Calculated properties

At the DD-PBE0 on HSE06 geometries level, Ir on Si's site in β-Si3N4 (P63/m) (charge -2, spin 1/2, about C1 symmetry, nucleus: Ir with 5 N at 2.01 to 2.43 Å, part of the defect and with the most spin) (remark: transition-metal guests' couplings missed their lab check; the ground state is unsure; the orbital term is left out, and may be large; the isotropic part lacks core polarization) shows an anisotropic ¹⁹³Ir hyperfine constant b (A∥ = a + 2b) of 25.5 MHz.
According to HSE06, an iridium substitutional on aluminum (IrAl) in wurtzite AlN (P63mc) (charge +1, spin 1/2, about C1 symmetry, nucleus: Ir with 4 N at 1.97 to 2.06 Å, part of the defect and with the most spin) (remark: transition-metal guests' couplings missed their lab check; the orbital term is left out, and may be large; the isotropic part lacks core polarization; in a test radical the isotropic part was over 25% off the all-electron value) has an anisotropic ¹⁹³Ir hyperfine constant b (A∥ = a + 2b) of 24.6 MHz.
At the DD-PBE0 on HSE06 geometries level, an iridium substitutional on gallium (IrGa) in hexagonal GaN (charge +1, spin 1/2, about Cs symmetry, nucleus: Ir with 4 N at 1.97 to 2.00 Å, part of the defect and with the most spin) (remark: transition-metal guests' couplings missed their lab check; the orbital term is left out, and may be large; the isotropic part lacks core polarization) shows an anisotropic ¹⁹³Ir hyperfine constant b (A∥ = a + 2b) of 24.4 MHz.